First-principles data

CaSO4·2H2O gypsum by r2SCAN+rVV10 → hole DOS mass mdh 8.1 m_e, 300 K effective density of valence-band states NV 5.8e+20 cm^-3, valence-band separation Ev1 − Ev2 0.01 eV